First-principles data

| Compound | Space group | System | Theory | Remark | Result |
|---|---|---|---|---|---|
| (116)-oriented ThMn$_2$Ge$_2$ surface | No. 139 | - | DFT-r2SCAN | - | work function 3.85 eV |
| Ba$_2$CdBr$_6$ | No. 14 | - | DFT-r2SCAN | - | bulk modulus 21 GPa |
| Ce$_4$Rh$_4$Si$_3$ | No. 15 | - | DFT-r2SCAN | the magnetic order is undecided | largest atomic moment 0.82 μB; magnetisation 0.19 T; size of the spin polarisation at Fermi level 50 %; lead of parallel spins over the best other order 0.0 meV per magnetic atom |
| Sc$_4$AsSe$_3$ | No. 47 | - | r2SCAN+rVV10 | - | density 5.05 g/cm³; cohesive energy 5.32 eV/atom; states at Fermi level 0.545 per eV per atom |
| LiZn$_2$GaSe$_4$ | No. 121 | - | r2SCAN+rVV10 | - | elongation of the equilibrium shape 1.01; flatness of the equilibrium shape 1; share of the equilibrium shape on its main form of face 56 %; mean surface energy of the equilibrium shape 0.58 J/m²; formation energy of a 5 nm particle -0.826 eV per atom; sphericity of the equilibrium shape 0.92 |
| MgHfN$_2$ | No. 141 | - | DFT-HSE06 | - | volume 11.2 Å³ per atom |
| Ti$_{12}$Ga$_3$Ge | No. 187 | - | DFT-r2SCAN | - | volume 16.1 Å³ per atom |
| Ta2ZnGa5 | P-4m2 | (001) surface | DFT-r2SCAN | - | surface energy 1.53 J/m² |
| Pb$_{11}$CdSn$_4$Te$_{16}$ | No. 8 | - | HSEsol | - | density 7.87 g/cm³; energy above competing phases 19 meV/atom |
| (100)-oriented B20 PtGa surface | - | - | RPBE | - | adsorption energy of H by RPBE -0.10 eV; adsorption energy of S by RPBE -0.529 eV; adsorption energy of H less that of S by RPBE 0.43 eV |
| Na$_2$Sn$_2$Se$_3$ | No. 14 | - | r2SCAN+rVV10 | - | energy of formation -0.78 eV per atom |
| Au3InBi2 | R-3m | - | r2SCAN+rVV10 | - | density 13.95 g/cm³; energy above competing phases 126 meV/atom; cohesive energy 3.17 eV/atom; states at Fermi level 0.36 per eV per atom |
| (001)-oriented YPd$_5$Ga$_2$ surface | No. 139 | - | the study of adsorption in the RPA (on RPBE's orbitals and structures) | - | energy of CO on one atom less that at its best other site, in the RPA 0.10 eV |
| SrPd2In | P63/mmc | (0001) surface | the study of adsorption in BEEF-vdW (on RPBE's structures) | - | spread of the adsorption energy of H over BEEF-vdW's ensemble 0.11 eV; spread of the adsorption energy of O over BEEF-vdW's ensemble 0.44 eV; spread of the adsorption energy of H less that of O over BEEF-vdW's ensemble 0.36 eV |
| YCuTe$_2$ | No. 10 | - | DFT-HSE06 | - | energy of formation -1.12 eV per atom |
| HfRe2 | P63/mmc | - | DFT-r2SCAN | - | bulk modulus 276 GPa |